Simulation summary

In1 La2 Sc1 (space group I4/mmm, No. 139) | DFT (r2SCAN) | width of hyperbolic range: 0.00 eV | mean interband ε2 from 800 to 2500 nm: 39
Ga1 Mo2 Na1 O8 (space group C2/c, No. 15) | hybrid DFT (HSE06) | calculated band gap: 5.18 eV